First-principles data

formula	case	theory	remark	lattice constant along the metal-oxygen chain axis [Å]	lattice constant along the halogen-bridged axis [Å]	metal dimerization (long minus short metal-metal distance across the halogen bridges) [Å]
single layer of NbOI2-type TaOBr2	after relaxation of an initially polar structure	r²SCAN+rVV10	it has no polar well	3.839	6.933	1.026